{"compound": "C14H8O2", "space_group": "P21/c", "method": "r²SCAN+D3(BJ)", "remark": "doubtful", "mean electron mass [electron masses]": 2.59}
{"compound": "BeSb2", "space_group": "P21/c", "system": "5 GPa", "method": "MS2", "mean electron mass [electron masses]": 0.38}
{"compound": "SbTlF6", "space_group": "R-3", "method": "DFT-HSE06", "mean electron mass [electron masses]": 0.94}
{"compound": "Na2ScBiSe2S2", "space_group": "P2/m", "system": "+0.5% equibiaxial strain in (001)", "method": "v2-sregTM", "remark": "doubtful", "mean electron mass [electron masses]": 0.82}
{"compound": "GaAl3SbPAs2", "space_group": "Imm2", "system": "Imm2 order with 100% unlike pairs", "method": "r²SCAN+D3(BJ)", "mean electron mass [electron masses]": 0.18}
{"compound": "C6Al2Cl10N2S4", "space_group": "P-1", "system": "-2% uniaxial strain parallel to [001]", "method": "rVV10", "remark": "doubtful", "mean electron mass [electron masses]": 1.76}
{"compound": "TlInF2", "space_group": "Amm2", "method": "DFT (LDA)", "mean electron mass [electron masses]": 0.37}
{"compound": "KTaO3", "space_group": "Pm-3m", "system": "+0.5% biaxial strain in the (110) plane", "experiment": "unstrained KTaO3 (perovskite, Pm-3m): electron mass = 0.8 m_e (density-of-states, Seebeck coefficient)", "method": "DFT-r2SCAN", "mean electron mass [electron masses]": 0.42}
{"compound": "W2MoSe4Te2", "space_group": "P3m1", "system": "biaxially strained by +1.5% in the (0001) plane, cell otherwise fixed", "method": "HSE06+D3", "mean electron mass [electron masses]": 0.38}
{"compound": "AlTeF", "space_group": "P-1", "method": "vdW-DF", "mean electron mass [electron masses]": 0.38}
{"compound": "CaK2I4", "space_group": "C2/m", "system": "on the lattice of CaTl2I4", "method": "HSEsol", "remark": "doubtful", "mean electron mass [electron masses]": 0.63}
{"compound": "BaTiO3 (barium titanate)", "space_group": "P3m1", "experiment": "BaTiO3 (phase not stated): electron mass = 10 m_e (smallest effective mass, slightly oxygen-deficient)", "method": "DFT-PBEsol", "mean electron mass [electron masses]": 1.64}
{"compound": "AsNO", "space_group": "Cc", "method": "DFT-PBEsol", "mean electron mass [electron masses]": 0.52}
{"compound": "C6H14N2Te10", "space_group": "P-1", "method": "r²SCAN+D3(BJ)", "mean electron mass [electron masses]": 0.51}
{"compound": "Cu2GaScO4", "space_group": "P-3m1", "method": "LDA+U", "mean electron mass [electron masses]": 0.45}
{"compound": "β-CuCNS", "space_group": "R3m", "system": "-1.6% uniaxial strain parallel to [11-20]", "method": "DFT-HSE06", "mean electron mass [electron masses]": 0.51}
{"compound": "AlSbSSe3", "space_group": "P1", "method": "DFT-r2SCAN", "mean electron mass [electron masses]": 0.70}
{"compound": "FeGaAl", "space_group": "I4mm", "method": "DFT-r2SCAN", "remark": "doubtful: the gap is so narrow that the bands may be inverted", "mean electron mass [electron masses]": 2.12}
{"compound": "chalcopyrite silver aluminum sulfide", "method": "PBEsol+D3(BJ)", "mean electron mass [electron masses]": 0.22}
{"compound": "MgTiN2", "space_group": "R-3m", "method": "DFT-PBEsol", "remark": "doubtful: the gap is so narrow that the bands may be inverted", "mean electron mass [electron masses]": 0.41}
{"compound": "KrF3", "space_group": "P21/c", "method": "rVV10", "remark": "doubtful", "mean electron mass [electron masses]": 2.95}
{"compound": "Hf3Si5C8", "space_group": "P3m1", "method": "DFT-r2SCAN", "mean electron mass [electron masses]": 0.96}
{"compound": "BaMgAg2V2O8", "space_group": "P-3", "method": "DFT-HSE06", "mean electron mass [electron masses]": 0.75}
{"compound": "AgYF4", "space_group": "P4/mmm", "system": "lattice parameters set to AgSbF4 values", "method": "DFT-r2SCAN", "mean electron mass [electron masses]": 0.57}